First-principles data

DFT-PBEsol predicts that Ga2Ni4ZrHf3Sb2 (C2, monoclinic) has an atomic volume of 17 Å^3/atom.
DFT-r2SCAN gives Sc2Ni2Si (scandium nickel silicide) (Immm, orthorhombic) an atomic volume of 15 Å^3/atom.